Q: What does PBEsol give for a Cu substitutional on W in scheelite-type BaWO4 (I41/a) (1 in every 4 substituted)?
A: The calculated widest gap near the Fermi level is 3.653 eV and the calculated gap between filled and empty levels is 0.272 eV.